First-principles data

When BaCaAu4O8 (space group I-4) is calculated with hybrid DFT (HSE06), the formation energy is -1.00 eV per atom.